formula	symmetry	functional	computed min. direct gap [eV]
BaLaAgS3	Cmcm	r2SCAN-L	2.348